Calculated properties

## cubic MgO [Fm-3m, no. 225], N-vacancy pair (N_O–Va_O), most favourable atomic arrangement for each defect charge
DD-r2SCAN results
remark: not checked against measurements
lowest principal value of the elastic dipole (positive if it expands the crystal) (charge -1, Fermi level at the valence band top): 7.3 eV
middle principal value of the elastic dipole (positive if it expands the crystal) (charge -1, Fermi level at the valence band top): 7.9 eV
highest principal value of the elastic dipole (positive if it expands the crystal) (charge -1, Fermi level at the valence band top): 8.1 eV

## pristine W(110), surface W atom (bonded to 10 W, and to S and F of the adsorbate; level with the adsorbate-free surface's top heavy atom) beside reacted SF6 (split into FS (on W) and 5 × F (on W)), areal coverage of 0.88 per square nanometer
r2SCAN+rVV10 results
remark: other products may be lower
shortest bond length W-W: 2.68 Å
longest bond length W-W: 3.18 Å
bond length W-S (to the adsorbate): 2.41 Å
bond length W-F (to the adsorbate): 2.43 Å

## the gas-phase protolysis SiH2Cl2 + HN(CH3)2 → SiHCl2N(CH3)2 + H2
ωB97M-V//ωB97X-D3(BJ) results
remark: this method missed its lab check on activation energies
activation enthalpy at 298 K (from separated reactants, singlet path): 111.6 kJ/mol

## gas-phase dissociative ionization e⁻ + CH2(SiMe3)2 → CH2SiMe3 + SiMe3⁺ + 2 e⁻, parent molecule: bis(trimethylsilyl)methane
B2GP-PLYP-D3(BJ)//ωB97X-D3(BJ) results
remark: not checked against measurements
thermochemical threshold energy at 0 K: 10.05 eV

## c-Si, substitutional Mn, defect charge -1, total spin 2, approximate point group Cs
r2SCAN on HSE06 geometries results
remark: may be spin-contaminated
net spin on all the Mn atoms: 4.07 electrons
net spin on all the Si atoms: -0.07 electrons

## t-Hf0.5Zr0.5O2:Ca (P42/nmc) with 6.25% Ca on the cation sublattice and 3.12% charge-compensating V_O on the O sublattice, relaxed lattice parameters and positions (zero stress), one Hf15Zr15Ca2O62 SQS, no configurational averaging
r2SCAN results
remark: not checked against measurements; the tetragonal cell is distorted, and is tetragonal only on average
shortest edge of the pseudocubic cell: 5.114 Å
middle edge of the pseudocubic cell: 5.117 Å
longest edge of the pseudocubic cell: 5.165 Å

## α-cristobalite SiO2(101) with 4.9 single silanols per nm², Hf atom (in C2H7HfO2S; bonded to 2 O and S, and to 2 O of the surface) of the adsorbed product of the step O-Hf(OMe)3* + H2S → O-Hf(OMe)2(SH)* + MeOH (earlier: Hf(OMe)4 monomer binds at O-H and loses OMe as MeOH), coverage 0.61 per nm²
PBEsol ΔSCF on r2SCAN+rVV10 geometries results
remark: its lab check passed, but had no case like this; its calibration, in a metal, may not carry over; the product may have lower forms; less sure for a transition metal in a compound
core-level Hf 4f7/2 binding energy (from the vacuum level of the adsorbate-free surface, calibrated to one measured line): 21.84 eV

## interstitial Cu in organosilicate glass (SiCOH) with CH2 making up a quarter of the inter-silicon bridges, net charge 0, mean of per-cell minimum-energy sites
r2SCAN+rVV10 on r2SCAN geometries results
remark: not checked against measurements; the glass is a bond-switching model
solution energy (against bulk Cu): 3.19 eV
solution energy (against a free Cu atom): -0.95 eV

## amorphous InGaZnO_x (In/Ga/Zn molar ratio 1/2/1), O vacancy (charge +1; the missing O was bonded to 1 In, 2 Ga and 1 Zn; nearest metals Ga at 1.8 Å, Zn at 2.3 Å, Ga at 2.4 Å, In at 2.5 Å and Ga at 3.6 Å)
LAK on r2SCAN geometries results
remark: not checked against measurements; a learned potential made the glass; this form is never the stable one in HSE06
standard deviation of the whole ESR pattern from In, Ga and H hyperfine splittings: 86.1 mT
standard deviation of the whole ESR pattern from In, Ga and H hyperfine splittings (without the nucleus that adds most): 7.8 mT
participation ratio of the spin (as a share of a cell of about 170 atoms): 0.035

## (001)-oriented SrRuO3/P4mm-PbTiO3/SrRuO3 heterostructure with RuO2-terminated electrodes under short-circuit boundary conditions, single-domain PbO-terminated slab, 9 cation layers thick, cubic perovskite SrRuO3 constrained to the slab's in-plane lattice, abrupt contacts
PBEsol on r2SCAN+rVV10 geometries results
remark: the same calculation in r2SCAN+rVV10 missed its lab check; the film is so thin that its interfaces distort its middle; a band edge may be pinned at the Fermi level; includes any change in the interface's bonding
change in the electron barrier on polarization switching (pointing away from the electrode minus toward it): 0.55 eV

## rearranged form of amorphous Si3N4 with NH2 and NH, after adsorbing 0.9 HF per nm², removal of one surface atom as NH3(g), 1.16 nm² cell
r2SCAN+rVV10 results
remark: not checked against measurements; a rebuilt layer, which a real surface needn't reach; an upper bound; one patch of a glass that a learned potential made
removal energy (at the easiest site found, with any ligands taken from the surface): 3.35 eV

## adlayer of CH3O on silicon-terminated RhSi (011) of MnP prototype (lattice constants b < a < c), supercell area of 1.58 nm²
rev-vdW-DF2 results
remark: the surface itself rearranges
work function (6.3 per nm²): 4.08 eV
mean Bader charge per adsorbate (6.3 per nm²): -0.79 e
work function (7.6 per nm²): 3.70 eV
mean Bader charge per adsorbate (7.6 per nm²): -0.79 e
work function (8.8 per nm²): 3.51 eV
mean Bader charge per adsorbate (8.8 per nm²): -0.79 e

## cyclo[C(CCH)CHCH(O)CHCH]* + O* → cyclo[C(CC)CHCH(O)CHCH]* + OH* on Ru(10-11)
harmonic transition-state theory on r2SCAN+rVV10//rev-vdW-DF2 results
remark: the same calculation in rev-vdW-DF2 missed its lab check on barriers
log10 of the forward rate constant in s⁻¹ (200 °C, per site at unit coverages): -4.2
log10 of the forward rate constant in s⁻¹ (300 °C, per site at unit coverages): -1.2
log10 of the forward rate constant in s⁻¹ (400 °C, per site at unit coverages): 1.0
log10 of the backward rate constant in s⁻¹ (300 °C, per site at unit coverages): 2.3

## gas-phase dissociative ionization e⁻ + CuCl(NCMe) → Cu(NCMe)⁺ + Cl + 2 e⁻, NCMe: acetonitrile
CCSD(T)//ωB97X-D3(BJ) results
remark: not checked against measurements
thermochemical threshold energy at 0 K: 10.64 eV

## ligand redistribution IrF6(g) + AlCl3(g) → IrClF5(g) + AlCl2F(g)
ωB97X-D3(BJ) results
reaction entropy at 298 K and 1 bar: 24.5 J/(mol K)
zero-point contribution to the reaction enthalpy: -0.9 kJ/mol

## amorphous In-Ga-Zn oxide (In:Ga:Zn = 1:1:2), O atom (bonded to 1 In, 1 Ga and 1 Zn; to 2 In and 1 Zn without the defect; 3.98 Å from the defect) at an O vacancy (charge 0; the missing O was bonded to 2 In and 1 Ga; nearest metals In at 2.0 Å, In at 2.4 Å, Ga at 2.6 Å, Zn at 3.1 Å and In at 3.8 Å)
r2SCAN results
remark: not checked against measurements; a learned potential made the glass; with the core hole its sign may differ
initial-state O 1s binding-energy shift (relative to its element's mean in the defect-free film): -0.74 eV
initial-state O 1s binding-energy shift (relative to the same atom without the defect): 0.10 eV

## a-InGaZnO4 (low density, 5.24 g/cc), Zn atom (bonded to 5 O; 3.76 Å from the defect) at an O vacancy holding one H (charge -1; as H on metal; the missing O was bonded to 1 In, 2 Ga and 1 Zn; nearest metals Zn at 1.6 Å, In at 2.0 Å, Ga at 2.3 Å, In at 3.2 Å and Ga at 3.4 Å)
r2SCAN results
remark: such values missed their lab check; a learned potential made the glass; it may ionize in a larger cell; metals trap two of the electrons, and in HSE06 such forms are almost never as stable as charge +1
quadrupole coupling C_Q of ⁶⁷Zn: -23.9 MHz
field-gradient asymmetry η: 0.83

## cubic ScAl3 [Pm-3m, no. 221], P interstitial, minimum-energy P site, neighbors: 5 Al and 4 Sc, Al dislodged from host lattice sites, PH3 precursor giving off H2
RPBE on rescaled r2SCAN geometries results
remark: not checked against measurements
solution energy (without zero-point energy): 1.96 eV
solution energy (with zero-point energy from r2SCAN): 1.78 eV

## SiMe3(NMe2) adsorbed on hydroxylated wurtzite ZnO(10-10), with 3.0 terminal OH, 3.0 bridging OH and 3.0 H2O per nm², molecular adsorbate, areal density 0.75 nm⁻²
ωB97M-V//r2SCAN+rVV10 results
remark: not checked against measurements
adsorption energy (negative if bound): -0.72 eV

## 2H-AlN, Cl dopant on a N site
r2SCAN results
remark: this charge state isn't settled
distance from the Cl atom to its nearest neighbour, Al (charge -1): 2.13 Å
displacement of the Cl atom from the lattice site (charge -1): 0.74 Å

## polar orthorhombic (Pca21) ZrO2 with Gd on 6.25% of the cation sites and compensating vacancies on 1.56% of the O sites, (111) film at -2% biaxial strain, one quasi-random Zr30Gd2O63 cell, uniform polarization reversal through the tetragonal structure
r2SCAN+rVV10 results
remark: the polar phase is strongly distorted; 4f levels left out
volume per cation site (at the transition state): 33.85 Å³
calculated band gap (at the transition state): 4.15 eV

## the reaction CHCHCHCHC* → CCHCHCHC* + H* on Ir(111)
optB88-vdW//rev-vdW-DF2 results
remark: the same calculation in rev-vdW-DF2 missed its lab check
activation barrier from the adsorbed reactant: 0.55 eV

## CF2 on the bare CoSi2(111) surface, terminated by a complete Si-Co-Si trilayer, coverage 0.91 per nm², reacted: split into CF (on Co and Si) and F (on Si), 1 C-F bond opened
r2SCAN+rVV10 results
remark: not checked against measurements; other products may be lower
reactive adsorption energy from the gas (negative if exothermic): -3.52 eV

## GaMe3 adsorbed on bare monoclinic ZrO2(-111), molecular adsorbate, areal density 0.75 nm⁻²
HSE06-D3//r2SCAN+rVV10 results
remark: not checked against measurements
adsorption energy (negative if bound): -1.72 eV